{"formula": "(001) FePSe surface", "sg": "No. 14", "case": "10.6 Å thick layer", "xc": "r²SCAN", "ionization energy [eV]": 5.25}
{"formula": "(100) BZrN2Cl surface", "sg": "No. 119", "case": "7.8 Å thick layer", "xc": "r²SCAN", "ionization energy [eV]": 6.65}
{"formula": "silver chloride (AgCl)", "sg": "No. 160", "case": "(11-20) slab, 6.3 Å thick layer", "xc": "HSE", "ionization energy [eV]": 7.37, "experiment": "AgCl (Fm-3m): ionisation energy = 6 eV (photoemission threshold)"}
{"formula": "(100) SrGaAlS4 surface", "sg": "No. 125", "case": "11.0 Å thick layer", "xc": "rev-vdW-DF2", "ionization energy [eV]": 6.54}